La₄In₃ [#148] by r²SCAN => formation enthalpy -0.6 eV per atom
Li₂MgNb₄O₈ [#10] by r²SCAN => formation enthalpy -2.7 eV per atom
TiMoSi₄ [#66] by r²SCAN => formation enthalpy -0.4 eV per atom
Li2MgSiS4 [Pc] by r2SCAN+rVV10 => formation enthalpy -1.3 eV per atom
TiGe2 [Cmcm] by r²SCAN => formation enthalpy -0.4 eV per atom
MgSbSe₂I [#11] by HSE06+D3 => formation enthalpy -0.8 eV per atom
K₂BaAs₆ [#205] by HSE => formation enthalpy -0.4 eV per atom
chalcopyrite BeSnAs₂ by HSE06+D3 => formation enthalpy -0.2 eV per atom
Cs₃RbHf₂O₆ [#40] by r²SCAN => formation enthalpy -2.7 eV per atom
W₃Si₂O₁₂ [#60] by r2SCAN+U => formation enthalpy -2.4 eV per atom
LiUF₆ [#148] by r2SCAN+U => formation enthalpy -3.6 eV per atom
chromium dioxide (CrO₂) [#60] by r2SCAN+rVV10 => formation enthalpy -2.2 eV per atom; vs experimental value: CrO2 (P42/mnm): formation enthalpy -590 kJ/mol (298 K)
BeB2S4 [I-4] by HSEsol => formation enthalpy -0.7 eV per atom
Sc₂Ti₅Ge₂N₁₀ [#164] by r²SCAN => formation enthalpy -1.5 eV per atom
Sc₃RuC₄ [#71], no spin by r²SCAN => formation enthalpy -0.6 eV per atom
MgTaVCoIr₂Sb₃ [#9] by r²SCAN => formation enthalpy -0.5 eV per atom
Li₃Se₄ [#187] by r2SCAN+rVV10 => formation enthalpy -0.8 eV per atom
Fe₃WO₆ [#1] by r2SCAN+U => formation enthalpy -1.8 eV per atom
Na4CaP14 [R-3] by HSE => formation enthalpy -0.4 eV per atom
HfZrCu2 [Cm] by r²SCAN => formation enthalpy -0.1 eV per atom
Co₇Si₆O₁₂Cl₁₄ [#143] by r2SCAN+U+rVV10 => formation enthalpy -2.0 eV per atom
ScMg3B8 [P6/mmm] by r²SCAN => formation enthalpy -0.4 eV per atom
W3Si2O13 [P-1] by r2SCAN+U => formation enthalpy -2.5 eV per atom
Tl2CdTe2 [Ibam] by r2SCANh => formation enthalpy -0.4 eV per atom